Simulation summary

formula	space group	system	method	density of states within about 0.2 eV of the Fermi level [states/eV per atom]	spin polarisation near the Fermi level [%]	largest spin moment on one atom [μB]
NiCuPt	Imma, orthorhombic	at 4.5 GPa	DFT-r2SCAN	0.867	-70.78	0.684